amorphous In-Ga-Zn-O (In:Ga:Zn = 2:3:1), Ga atom (bonded to 5 O; 3.62 Å from the defect) at an O vacancy holding one H (charge -1; as H on metal; the missing O was bonded to 1 In, 2 Ga and 1 Zn; nearest metals In at 1.6 Å, Ga at 2.0 Å, Ga at 2.1 Å, Zn at 2.7 Å and Ga at 3.5 Å)
functional: HSE06 on r2SCAN geometries
remark: such values missed their lab check; a learned potential made the glass; it may ionize in a larger cell; metals trap two of the electrons, and in HSE06 such forms are almost never as stable as charge +1
quadrupole coupling C_Q of ⁷¹Ga: 9.9 MHz

amorphous form of InGaZnO4, Ga atom (with a share of the trapped electrons; neighbours O at 1.92, 1.93 and 2.00 Å; H at 1.96 Å; nearest metal Ga at 2.49 Å; 1.47 Å from the defect) at an O vacancy holding one H (charge -1; as H on metal; the missing O was bonded to 2 Ga and 1 Zn; nearest metals Ga at 1.5 Å, Ga at 1.5 Å, Zn at 2.0 Å, Zn at 3.8 Å and In at 3.8 Å)
functional: HSE06 on r2SCAN geometries
remark: such values missed their lab check; a learned potential made the glass; metals trap two of the electrons, and in HSE06 such forms are almost never as stable as charge +1
quadrupole coupling C_Q of ⁷¹Ga: -17.2 MHz
field-gradient asymmetry η: 0.43

amorphous gallium zinc oxide with an atomic Ga:Zn ratio of 1:2, Ga atom (bonded to 5 O at 1.81 to 2.08 Å), pristine, quenched model 5
functional: LAK on r2SCAN geometries
remark: such values missed their lab check; a learned potential made the glass
quadrupole coupling C_Q of ⁷¹Ga: -23.7 MHz

amorphous indium gallium oxide with an atomic In:Ga ratio of 1:5, Ga atom (bonded to 4 O; 3.35 Å from the defect) at interstitial H (charge -1; as a hydroxyl; nearest metals Ga at 2.6 Å, In at 2.7 Å, Ga at 2.8 Å, Ga at 2.9 Å and Ga at 3.2 Å)
functional: HSE06 on r2SCAN geometries
remark: such values missed their lab check; a learned potential made the glass; metals trap two of the electrons, and in HSE06 such forms are almost never as stable as charge +1; includes a lasting rearrangement of the glass; the sign means little, as η is near 1
quadrupole coupling C_Q of ⁷¹Ga: 15.6 MHz

amorphous gallium zinc oxide with an atomic Ga:Zn ratio of 5:1, Ga atom (bonded to 4 O; to 5 O without the defect; 3.89 Å from the defect) at an O vacancy (charge 0; the missing O was bonded to 2 Ga and 1 Zn; nearest metals Zn at 1.6 Å, Ga at 1.7 Å, Ga at 1.7 Å, Ga at 3.2 Å and Ga at 3.7 Å)
functional: DFT (r2SCAN)
remark: such values missed their lab check; a learned potential made the glass
quadrupole coupling C_Q of ⁷¹Ga: -20.8 MHz
field-gradient asymmetry η: 0.56

amorphous gallium zinc oxide with an atomic Ga:Zn ratio of 1:5, Ga atom (bonded to 5 O; 3.94 Å from the defect) at interstitial H (charge -1; as a hydroxyl; nearest metals Zn at 2.5 Å, Zn at 2.5 Å, Zn at 3.3 Å, Zn at 3.4 Å and Zn at 3.6 Å)
functional: DFT (r2SCAN)
remark: such values missed their lab check; a learned potential made the glass; it may ionize in a larger cell; metals trap two of the electrons, and in HSE06 such forms are almost never as stable as charge +1
quadrupole coupling C_Q of ⁷¹Ga: 8.6 MHz
field-gradient asymmetry η: 0.52

amorphous Ga-Zn oxide (Ga:Zn = 1:1), Ga atom (neighbours O at 1.84, 1.84 and 1.86 Å; H at 1.61 Å; nearest metal Zn at 2.85 Å; 1.52 Å from the defect) at an O vacancy holding one H (charge +1; as H on metal; the missing O was bonded to 2 Ga and 1 Zn; nearest metals Ga at 1.5 Å, Ga at 2.1 Å, Zn at 2.3 Å, Ga at 3.3 Å and Ga at 3.4 Å)
functional: HSE06 on r2SCAN geometries
remark: such values missed their lab check; a learned potential made the glass
quadrupole coupling C_Q of ⁷¹Ga: -12.0 MHz
field-gradient asymmetry η: 0.61

amorphous indium gallium oxide with an atomic In:Ga ratio of 1:2, Ga atom (neighbours O at 1.83, 1.84 and 1.86 Å; H at 1.63 Å; nearest metal Ga at 2.84 Å; 1.63 Å from the defect) at an O vacancy holding one H (charge +1; as H on metal; the missing O was bonded to 2 In and 2 Ga; nearest metals Ga at 1.9 Å, In at 2.1 Å, In at 2.3 Å, Ga at 2.5 Å and Ga at 3.7 Å)
functional: HSE06 on r2SCAN geometries
remark: such values missed their lab check; a learned potential made the glass; the structure isn't a minimum in HSE06
quadrupole coupling C_Q of ⁷¹Ga: 23.9 MHz
field-gradient asymmetry η: 0.53

amorphous gallium zinc oxide with an atomic Ga:Zn ratio of 2:1, Ga atom (neighbours O at 1.82, 1.87 and 1.88 Å; H at 1.54 Å; nearest metal Ga at 2.72 Å; 1.54 Å from the defect) at an O vacancy with one H 3.5 Å away (charge -1; as H on metal; the missing O was bonded to 2 Ga and 1 Zn; the metals nearest to the vacant site are Ga at 1.3 Å, Ga at 1.8 Å, Zn at 2.1 Å, Ga at 3.2 Å and Ga at 3.5 Å)
functional: DFT (r2SCAN)
remark: such values missed their lab check; a learned potential made the glass; metals trap two of the electrons
quadrupole coupling C_Q of ⁷¹Ga: -25.8 MHz
field-gradient asymmetry η: 0.31

amorphous indium gallium oxide with an atomic In:Ga ratio of 1:1, Ga atom (bonded to 4 O; 2.97 Å from the defect) at interstitial H (charge +1; as a hydroxyl; nearest metals In at 2.7 Å, In at 2.7 Å, In at 2.8 Å, Ga at 3.0 Å and Ga at 3.4 Å)
functional: DFT (r2SCAN)
remark: such values missed their lab check; a learned potential made the glass
quadrupole coupling C_Q of ⁷¹Ga: 17.5 MHz
field-gradient asymmetry η: 0.85

amorphous In-Ga-Zn oxide (In:Ga:Zn = 1:1:2), Ga atom (bonded to 4 O at 1.82 to 1.87 Å), defect-free, quenched sample 7
functional: LAK on r2SCAN geometries
remark: such values missed their lab check; a learned potential made the glass
quadrupole coupling C_Q of ⁷¹Ga: -7.0 MHz

amorphous form of Ga2O3, Ga atom (neighbours O at 1.84, 1.87, 1.95 and 2.31 Å; H at 1.67 Å; nearest metal Ga at 3.15 Å; 1.67 Å from the defect) at an O vacancy holding one H (charge +1; as H on metal; the missing O was bonded to 3 Ga; nearest metals Ga at 1.7 Å, Ga at 2.1 Å, Ga at 2.3 Å, Ga at 3.3 Å and Ga at 3.3 Å)
functional: HSE06 on r2SCAN geometries
remark: such values missed their lab check; a learned potential made the glass
quadrupole coupling C_Q of ⁷¹Ga: -22.6 MHz
field-gradient asymmetry η: 0.32

amorphous In-Ga-Zn-O (In:Ga:Zn = 5:1:6), Ga atom (with a share of the trapped electrons; neighbours O at 1.91, 1.92 and 2.02 Å; nearest metal Zn at 2.54 Å; 1.55 Å from the defect) at an O vacancy with one H 2.7 Å away (charge -1; as H on metal; the missing O was bonded to 1 In, 1 Ga and 1 Zn; the metals nearest to the vacant site are Ga at 1.6 Å, Zn at 1.7 Å, In at 2.3 Å, Zn at 3.2 Å and Zn at 3.7 Å)
functional: HSE06 on r2SCAN geometries
remark: such values missed their lab check; a learned potential made the glass; it may ionize in a larger cell; metals trap two of the electrons, and in HSE06 such forms are almost never as stable as charge +1
quadrupole coupling C_Q of ⁷¹Ga: -27.2 MHz
field-gradient asymmetry η: 0.82

amorphous In-Ga-Zn-O (In:Ga:Zn = 3:1:1), Ga atom (bonded to 5 O; 3.47 Å from the defect) at interstitial H (charge -1; as a hydroxyl; nearest metals Zn at 2.3 Å, In at 2.4 Å, In at 2.5 Å, In at 3.0 Å and In at 3.2 Å)
functional: LAK on r2SCAN geometries
remark: such values missed their lab check; a learned potential made the glass; it may ionize in a larger cell; metals trap two of the electrons, and in HSE06 such forms are almost never as stable as charge +1
quadrupole coupling C_Q of ⁷¹Ga: 21.1 MHz

amorphous In-Ga-Zn-O (In:Ga:Zn = 2:1:1), Ga atom (neighbours O at 1.88, 1.89, 1.99 and 2.23 Å; H at 1.64 Å; nearest metal Zn at 2.93 Å; 1.64 Å from the defect) at an O vacancy with one H 3.7 Å away (charge -1; as H on metal; the missing O was bonded to 1 In, 1 Ga and 1 Zn; the metals nearest to the vacant site are In at 2.2 Å, In at 2.6 Å, Ga at 3.3 Å, Zn at 3.6 Å and Ga at 3.8 Å)
functional: HSE06 on r2SCAN geometries
remark: such values missed their lab check; a learned potential made the glass; it may ionize in a larger cell; metals trap two of the electrons, and in HSE06 such forms are almost never as stable as charge +1; includes a lasting rearrangement of the glass
quadrupole coupling C_Q of ⁷¹Ga: -26.3 MHz
field-gradient asymmetry η: 0.65

amorphous In-Ga-Zn-O (In:Ga:Zn = 10:1:1), Ga atom (bonded to 4 O; 1.50 Å from the defect) at an O vacancy (charge 0; the missing O was bonded to 2 Ga and 1 Zn; nearest metals Ga at 1.5 Å, Ga at 1.7 Å, Zn at 2.1 Å, Ga at 3.2 Å and In at 3.5 Å)
functional: HSE06 on r2SCAN geometries
remark: such values missed their lab check; a learned potential made the glass; it may ionize in a larger cell
quadrupole coupling C_Q of ⁷¹Ga: -16.3 MHz

amorphous In-Ga-Zn-O (In:Ga:Zn = 2:1:2), Ga atom (bonded to 5 O; 3.15 Å from the defect) at interstitial H (charge -1; as a hydroxyl; nearest metals Zn at 2.4 Å, In at 2.5 Å, Zn at 2.6 Å, Zn at 3.0 Å and In at 3.0 Å)
functional: DFT (r2SCAN)
remark: such values missed their lab check; a learned potential made the glass; it may ionize in a larger cell; metals trap two of the electrons, and in HSE06 such forms are almost never as stable as charge +1; includes a lasting rearrangement of the glass
quadrupole coupling C_Q of ⁷¹Ga: -10.0 MHz
field-gradient asymmetry η: 0.25

amorphous In-Ga-Zn-O (In:Ga:Zn = 1:2:1), Ga atom (bonded to 4 O at 1.80 to 1.88 Å), pristine, quenched model 8
functional: LAK on r2SCAN geometries
remark: such values missed their lab check; a learned potential made the glass; the sign means little, as η is near 1
quadrupole coupling C_Q of ⁷¹Ga: -19.5 MHz

amorphous In-Ga-Zn-O (In:Ga:Zn = 1:1:4), Ga atom (bonded to 4 O; 3.85 Å from the defect) at an O vacancy with one H 3.0 Å away (charge -1; as H on metal; the missing O was bonded to 1 In and 2 Zn; the metals nearest to the vacant site are In at 1.5 Å, Zn at 1.7 Å, Zn at 2.6 Å, Ga at 3.1 Å and Zn at 3.1 Å)
functional: HSE06 on r2SCAN geometries
remark: such values missed their lab check; a learned potential made the glass; metals trap two of the electrons, and in HSE06 such forms are almost never as stable as charge +1
quadrupole coupling C_Q of ⁷¹Ga: 12.3 MHz

amorphous In-Ga-Zn-O (In:Ga:Zn = 4:1:1), Ga atom (bonded to 5 O; 3.56 Å from the defect) at interstitial H (charge -1; as a hydroxyl; nearest metals In at 2.6 Å, In at 2.7 Å, In at 2.7 Å, In at 2.7 Å and In at 2.7 Å)
functional: DFT (r2SCAN)
remark: such values missed their lab check; a learned potential made the glass; the structure isn't a minimum in HSE06; it may ionize in a larger cell; metals trap two of the electrons, and in HSE06 such forms are almost never as stable as charge +1
quadrupole coupling C_Q of ⁷¹Ga: -12.5 MHz
field-gradient asymmetry η: 0.23

amorphous In-Ga-Zn-O (In:Ga:Zn = 1:4:1), Ga atom (bonded to 5 O; 3.20 Å from the defect) at an O vacancy (charge 0; the missing O was bonded to 3 In and 1 Ga; nearest metals Ga at 1.6 Å, In at 1.8 Å, In at 2.6 Å, In at 2.7 Å and Ga at 3.2 Å)
functional: LAK on r2SCAN geometries
remark: such values missed their lab check; a learned potential made the glass
quadrupole coupling C_Q of ⁷¹Ga: -20.4 MHz

amorphous indium gallium oxide with an atomic In:Ga ratio of 2:1, Ga atom (bonded to 4 O at 1.84 to 1.90 Å), pristine, quenched model 5
functional: LAK on r2SCAN geometries
remark: such values missed their lab check; a learned potential made the glass
quadrupole coupling C_Q of ⁷¹Ga: 16.0 MHz

amorphous In-Ga-Zn oxide (In:Ga:Zn = 5:1:3), Ga atom (bonded to 5 O; to 4 O without the defect; 2.76 Å from the defect) at interstitial H (charge -1; as a hydroxyl; nearest metals Zn at 2.3 Å, In at 2.6 Å, Ga at 2.8 Å, In at 2.9 Å and Zn at 3.0 Å)
functional: HSE06 on r2SCAN geometries
remark: such values missed their lab check; a learned potential made the glass; it may ionize in a larger cell; metals trap two of the electrons, and in HSE06 such forms are almost never as stable as charge +1
quadrupole coupling C_Q of ⁷¹Ga: 9.9 MHz